compound & space group & system & theory & remark & result \\
\hline
alpha-Al$_2$O$_3$ & R$\bar{3}$c & complex of a vacancy on the O sublattice and a substitutional C impurity at the Al site, charge +3 & r2SCAN & such values missed their lab check, which had only other elements & initial-state Al 2p binding-energy shift from the perfect crystal (one atom 2.8 Å from the defect's centre, the lower in value of 2 sorts there) 1.33 eV; initial-state Al 2p binding-energy shift from the perfect crystal (one atom 2.8 Å from the defect's centre, the higher in value of 2 sorts there) 1.56 eV; initial-state Al 2p binding-energy shift from the perfect crystal (one atom 4.2 Å from the defect's centre) 1.19 eV; initial-state Al 2p binding-energy shift from the perfect crystal (one atom 4.5 Å from the defect's centre) 1.16 eV \\
Hf$_{0.5}$Zr$_{0.5}$O$_2$:Dy (Pca2₁, 12.5% cation-site substitution, 3.12% of O sites vacant for charge balance) & - & stress-free, one quasi-random Hf14Zr14Dy4O62 cell & HSE06 & not checked against measurements & mean optical permittivity 4.42 \\